{"formula": "4H-silicon carbide", "case": "platinum on the silicon site, polytype 4H, site Si_h, q = +2, N_def = 1E20 cm^-3, carrier scattering excluded, direction-averaged", "xc": "PBEsol (partly with r2SCAN force constants) + T-matrix and Boltzmann transport", "remark": "the same calculation in r2SCAN missed its lab check on dopants that give free carriers; the defect's scattering is probably a little low; from a small supercell, whose images affect the defect strongly", "kL (T = 200 K) [W/m·K]": 168, "kL (T = 400 K) [W/m·K]": 104, "kL (T = 600 K) [W/m·K]": 77.7}
{"formula": "gaseous PFCl⁻", "case": "singlet, anion of: chlorofluorophosphorus", "xc": "ωB97X-D3(BJ)", "harmonic wave number ν̃ of vibration 1 of 3 in order of increasing energy [cm^-1]": 233, "harmonic wave number ν̃ of vibration 2 of 3 in order of increasing energy [cm^-1]": 420, "harmonic wave number ν̃ of vibration 3 of 3 in order of increasing energy [cm^-1]": 686}
{"formula": "amorphous In-Ga-Zn-O (In:Ga:Zn = 1:3:6)", "case": "In atom (bonded to 5 O; to 6 O without the defect; 2.74 Å from the defect) at an O vacancy (charge 0; the missing O was bonded to 1 In, 2 Ga and 1 Zn; nearest metals Ga at 1.7 Å, Ga at 1.7 Å, Zn at 1.8 Å, In at 2.7 Å and Ga at 3.2 Å)", "xc": "r²SCAN", "remark": "not checked against measurements; a learned potential made the glass; with the core hole its sign may differ", "initial-state In 1s core-level binding energy shift relative to the In average in the defect-free film [eV]": 0.18, "defect-induced initial-state shift in the In 1s binding energy of the same atom [eV]": -0.04}
{"formula": "the product complex of the gas-phase protolysis CoCp2 + HCOOH → Co(HCOO)Cp + CpH", "case": "doublet", "xc": "ωB97X-D3(BJ)", "S_rel (298 K, 1 bar, separated reactants as zero) [J/(mol K)]": -161.8, "Hirshfeld partial charge summed over the first reactant's atoms [e]": 0.33, "integrated spin density on the atoms of reactant 1": 0.98}